Calculated properties

Eliashberg theory (on r2SCAN's linear response, with PBEsol's spin-orbit correction) gives Li5Pt2Ge4 (space group P-3m1) (spin-orbit: if heavy) a coherence length ξ of the defect-free superconductor from r2SCAN, with any correction for spin-orbit interaction of 568 nm and an electron–phonon coupling constant times mean square phonon energy (r2SCAN, including any spin–orbit correction) of 166 meV². Eliashberg theory (on r2SCAN's linear response, with PBEsol's spin-orbit correction) gives W3B4 (space group Immm) (spin-orbit: if heavy) a coherence length ξ of the defect-free superconductor from r2SCAN, with any correction for spin-orbit interaction of 37 nm, a r2SCAN Fermi-surface spread of the superconducting gap Δk, including any spin-orbit correction of 41 % and an electron–phonon coupling constant times mean square phonon energy (r2SCAN, including any spin–orbit correction) of 970 meV². Eliashberg theory (on r2SCAN's linear response, with PBEsol's spin-orbit correction) gives La4OsCI2 (space group No. 164) (spin-orbit: if heavy) a coherence length ξ of the defect-free superconductor from r2SCAN, with any correction for spin-orbit interaction of 219 nm and a λep⟨(ħω)²⟩ of 149 meV². Eliashberg theory (on r2SCAN's linear response, with PBEsol's spin-orbit correction) gives YRe4Si2 (space group No. 65) (spin-orbit: if heavy) a coherence length ξ of the defect-free superconductor from r2SCAN, with any correction for spin-orbit interaction of 46 nm, a r2SCAN Fermi-surface spread of the superconducting gap Δk, including any spin-orbit correction of 30 %, an electron–phonon coupling constant times mean square phonon energy (r2SCAN, including any spin–orbit correction) of 361 meV² and a thermodynamic critical field μ₀H_c(T = 0 K) of 74 mT. Eliashberg theory (on r2SCAN's linear response, with PBEsol's spin-orbit correction) gives TaNb4C5 (space group I4/m) (spin-orbit: if heavy) a coherence length ξ of the defect-free superconductor from r2SCAN, with any correction for spin-orbit interaction of 34 nm, a r2SCAN Fermi-surface spread of the superconducting gap Δk, including any spin-orbit correction of 26 % and an electron–phonon coupling constant times mean square phonon energy (r2SCAN, including any spin–orbit correction) of 1330 meV². Eliashberg theory (on r2SCAN's linear response, with PBEsol's spin-orbit correction) predicts that Ca2AuIn8 (space group No. 123) has a coherence length ξ of the defect-free superconductor from r2SCAN, with any correction for spin-orbit interaction of 381 nm, an electron–phonon coupling constant times mean square phonon energy (r2SCAN, including any spin–orbit correction) of 68 meV² and a r2SCAN logarithmically averaged phonon energy ħω_log, with the spin-orbit coupling correction if any of 7.1 meV. Eliashberg theory (on r2SCAN's linear response, with PBEsol's spin-orbit correction) predicts that Ra3Bi4O12 (space group No. 123) (spin-orbit: if heavy) has a coherence length ξ of the defect-free superconductor from r2SCAN, with any correction for spin-orbit interaction of 150 nm, a r2SCAN Fermi-surface spread of the superconducting gap Δk, including any spin-orbit correction of 17 % and an electron–phonon coupling constant times mean square phonon energy (r2SCAN, including any spin–orbit correction) of 1008 meV². Eliashberg theory (on r2SCAN's linear response, with PBEsol's spin-orbit correction) predicts that Ge4Te5 (space group P-3m1) (spin-orbit: if heavy) has a coherence length ξ of the defect-free superconductor from r2SCAN, with any correction for spin-orbit interaction of 110 nm, a r2SCAN Fermi-surface spread of the superconducting gap Δk, including any spin-orbit correction of 101 % and an electron–phonon coupling constant times mean square phonon energy (r2SCAN, including any spin–orbit correction) of 75 meV². Eliashberg theory (on r2SCAN's linear response, with PBEsol's spin-orbit correction) predicts that TiTa3B8 (space group No. 191) (spin-orbit: if heavy) has a coherence length ξ of the defect-free superconductor from r2SCAN, with any correction for spin-orbit interaction of 233 nm and an electron–phonon coupling constant times mean square phonon energy (r2SCAN, including any spin–orbit correction) of 1266 meV². Eliashberg theory (on r2SCAN's linear response, with PBEsol's spin-orbit correction) predicts that In2SnTe3 (space group No. 164) (spin-orbit: if heavy) has a coherence length ξ of the defect-free superconductor from r2SCAN, with any correction for spin-orbit interaction of 97 nm, a r2SCAN Fermi-surface spread of the superconducting gap Δk, including any spin-orbit correction of 22 % and an electron–phonon coupling constant times mean square phonon energy (r2SCAN, including any spin–orbit correction) of 73 meV². Eliashberg theory (on r2SCAN's linear response, with PBEsol's spin-orbit correction) gives HfTiNb2C2N2 (space group No. 123) (spin-orbit: if heavy) a coherence length ξ of the defect-free superconductor from r2SCAN, with any correction for spin-orbit interaction of 21 nm, a r2SCAN Fermi-surface spread of the superconducting gap Δk, including any spin-orbit correction of 40 % and an electron–phonon coupling constant times mean square phonon energy (r2SCAN, including any spin–orbit correction) of 1420 meV². Eliashberg theory (on r2SCAN's linear response, with PBEsol's spin-orbit correction) predicts that GeSiTe3 (space group R3m) (spin-orbit: if heavy) has a coherence length ξ of the defect-free superconductor from r2SCAN, with any correction for spin-orbit interaction of 1115 nm and an electron–phonon coupling constant times mean square phonon energy (r2SCAN, including any spin–orbit correction) of 80 meV².